Compound	Symmetry	Method	Remark	Mixing enthalpy with respect to P42/mnm MgF2 and P42/mnm ZnF2 [meV/atom]
Mg3ZnF8	Immm	PBE+D3(BJ)	doubtful: it includes the strain energy of another functional's geometry	4.903